According to hybrid DFT (HSE06), Ag2YLaTe4 (space group P21) has a mean interatomic distance between yttrium and its 9 nearest neighbouring atoms of 3.332 angstrom and a mean interatomic distance between lanthanum and its 9 nearest neighbouring atoms of 3.381 angstrom.